First-principles data

Task: estimate the RPBE+D4 result for Ir self-diffusion in bulk Ir (remark: the same calculation in r2SCAN missed its lab check).
Answer: migration barrier of the Ir vacancy 2.86 eV and migration barrier of the Ir self-interstitial 0.13 eV